First-principles data

| crystal | system | method | remark | ²⁹Si Fermi contact term [MHz] | axial component b of the ²⁹Si hyperfine tensor (A∥ = a + 2b) [MHz] |
|---|---|---|---|---|---|
| 4H-silicon carbide | complex of vanadium at the silicon position and chlorine at the carbon position, 4H polytype, charge +1, spin 3/2, on the quasi-cubic site of C and the quasi-cubic site of Si, about Cs symmetry, nucleus: Si with 4 C at 1.88 to 1.90 Å, 5.62 Å from the atom with the most spin | PBEsol on HSE06 geometries | the isotropic part lacks core polarization | -31.4 | -0.48 |